Simulation summary

(0001) Co3In2 surface [No. 166] by r2SCAN meta-GGA → work function 4.48 eV
Rh3Sn4 [Pnma], (011) surface by r2SCAN meta-GGA → work function 4.50 eV
(210) Ta3B2 surface [No. 127] by DFT (PBEsol) → work function 4.53 eV
(10-11) ScBe2 surface [No. 191] by r²SCAN+rVV10 → work function 3.48 eV